## gaseous ZnMe(iPr), name: isopropyl(methyl)zinc
G0W0@ωB97X-D3(BJ)//ωB97X-D3(BJ) results
remark: not checked against measurements
binding energy of occupied level 2, counted from the highest, with levels of like energy grouped: 10.9 eV
binding energy of occupied level 3, counted from the highest, with levels of like energy grouped: 11.9 eV
binding energy of occupied level 4, counted from the highest, with levels of like energy grouped: 13.4 eV
binding energy of occupied level 5, counted from the highest, with levels of like energy grouped: 13.5 eV
binding energy of occupied level 6, counted from the highest, with levels of like energy grouped: 13.8 eV
binding energy of occupied level 7, counted from the highest, with levels of like energy grouped: 14.7 eV

## Ga$_{3}$AlP$_{4}$ (space group #215), substitutional Au impurity at the Ga site, atomically ordered alloy
r2SCAN meta-GGA results
Bader charge of the Au atom in charge state -1: -0.19 e
Bader charge of the Au atom in charge state -2: -0.26 e

## Co (space group #194), (30$\bar{3}$1) facet, non-reconstructed, misoriented from (10$\bar{1}$0), terraces capped by a narrowly spaced plane pair, energetically preferred edge termination at the PBEsol level, its lowest-coordination site being Co with 8 nearest neighbors
r2SCAN+rVV10 on rescaled PBEsol geometries results
remark: not checked against measurements
E$_{vac}$ − E$_{F}$: 4.83 eV
experiment: Co (phase not stated): work function 5 eV (typical literature value)

## m-HfO$_{2}$, pair made of a substitutional Y impurity at the Hf site and H at an interstitial site, charge +1, spin 1/2, about C1 symmetry, nucleus: O with 3 Hf at 2.04 to 2.16 Å, 2.71 Å from the atom with the most spin
r2SCAN on HSE06 geometries results
¹⁷O nuclear quadrupole coupling e²Qq/h: -1.62 MHz
spin density integrated over the atom's Voronoi cell: 0.099 electrons

## 4H-SiC (space group P63mc), Cl on C's site next to vanadium (V, which isn't a vacancy) on Si's site, 4H polytype, charge +3, spin 1/2, on the quasi-cubic site of C and the quasi-cubic site of Si, about Cs symmetry, nucleus: Si with 4 C at 1.87 to 1.90 Å, 3.21 Å from the atom with the most spin, mean of 2 alike
r2SCAN on HSE06 geometries results
spin density integrated over the atom's Voronoi cell: 0.003 electrons

## amorphous In-Ga-Zn oxide (In:Ga:Zn = 2:1:2), O atom (bonded to 2 Ga and 2 Zn at 1.91 to 2.25 Å), defect-free, quenched sample 6
r2SCAN with semicore states results
remark: such values missed their lab check; a learned potential made the glass; the sign means little, as η is near 1
¹⁷O C_Q: 3.14 MHz

## GaN:B (P6₃mc) with [B] = 6.1×10²⁰ cm⁻³ (1.39% of Ga sites), periodically repeated neutral dopants, lattice constants fixed at the undoped r2SCAN values, no SOC
LAK on r2SCAN geometries results
remark: not checked against measurements
doping-induced valence band edge shift (aligned at the host cores): 0.010 eV
retained spectral weight at the valence band maximum (VBM): 98 %
B share of the VB edge: 0.1 %
E$_{C}$(doped) − E$_{C}$(undoped) with the host cores aligned: -0.019 eV
unfolded spectral weight of the conduction band minimum: 99 %
fraction of the conduction band edge state on boron: 0.4 %

## free-standing (001) slab of polar orthorhombic (Pca21) Hf$_{0.5}$Zr$_{0.5}$O$_{2}$ with 6 cation layers, polar axis c, Hf and Zr in alternate planes, 1×2 cell, with 2 × (OH⁻ added on the positive face and H⁺ added on the negative face), doped with 1 Ce for Hf per 53 Å² cell, dopants in the middle layers
LDA on r2SCAN+rVV10 geometries results
remark: not checked against measurements; sensitive to the arrangement of H; its sign can depend on which middle layer the dopants took
change in vacuum-level offset upon doping (positive-polarization face minus negative-polarization face): 0.13 eV

## AlCpCl2 adsorbed on Al/Ru-terminated RuAl(110)
rev-vdW-DF2 results
remark: an adsorbate's ring lies on the surface, and has nearly left its metal
adsorbate Al–Cl bond length: 2.21 angstrom

## Pb2ZrTiO6 (space group R3m), Pd on Pb's site, on the 3a site with 9 O neighbours at a mean 2.77 Å
r2SCAN meta-GGA results
r$_{min}$(Pd–O), charge state q = -2: 2.08 angstrom
displacement of Pd from the lattice site in charge state -2: 1.43 angstrom

## partially F-exchanged GaN(10$\bar{1}$0) (2.0 OH per nm² replaced by F), originally with one OH on each top Ga and one H on each top N, reaction OH(surface) + HF(g) → F(surface) + H2O(g), 0.99 nm² supercell
RPBE//r2SCAN+rVV10 results
remark: not checked against measurements
mean differential reaction energy over the range from zero to this coverage: -0.33 eV
average ΔE of reaction over the coverage range from 1.0 per nm² to the present coverage: -0.34 eV

## amorphous Ga-Zn-O with Ga:Zn = 1:1, O atom (bonded to 1 Ga and 2 Zn at 1.81 to 1.98 Å), quenched sample no. 4, free of defects
LAK on r2SCAN geometries results
remark: such values missed their lab check; a learned potential made the glass
¹⁷O C_Q: 4.96 MHz

## pristine (10$\bar{1}$0) surface of wurtzite ZnO, ordered monolayer of the carboxylic acid C7H6O2 (R-COOH → RCOO* + H*, R = phenyl, H* on a surface anion), surface density 3.98 molecules per nm², 2 in each cell
r2SCAN+rVV10 on rev-vdW-DF2 geometries results
remark: this kind of calculation missed its lab check; such changes were mostly too negative
coating-induced work function change Δφ from the vacuum level shift under flat-band conditions: -0.71 eV

## oxygen vacancy complexed with nitrogen in the vicinity of the interface of amorphous Al$_{2}$O$_{3}$ with bixbyite-type In$_{2}$O$_{3}$(001), 4.7 Å past interface 1 into the bixbyite In$_{2}$O$_{3}$
HSE06 hybrid DFT results
remark: one site in one model; shallow levels aren't counted; the defect moves or rebonds away from this site; includes a wider rearrangement of the stack; a more oxidized form may be more stable
ground-state defect charge q for ε$_{F}$ at the valence-band maximum of In$_{2}$O$_{3}$ (bixbyite): 4 e

## alpha-quartz SiO2 (space group P3221), Ga on Si's site next to interstitial Li, in its lowest form at each charge
DD-r2SCAN results
remark: not checked against measurements
(0/+) donor level above the valence band: 2.10 eV
linear pressure coefficient of ε(+1/0) − E$_{VBM}$: 19 meV/GPa
linear pressure coefficient of E$_{CBM}$ − ε(+1/0): 110 meV/GPa

## α-Al$_{2}$O$_{3}$, pair made of a substitutional Zr impurity at the Al site and H at an interstitial site, charge -2, spin 1, about C3 symmetry, nucleus: Zr with 1 H at 1.78 Å and 6 O at 2.15 to 2.26 Å, part of the defect and with the most spin
HSE06 hybrid DFT results
remark: not checked against measurements
C$_{Q}$(⁹¹Zr): 6.33 MHz
EFG asymmetry parameter η: 0.00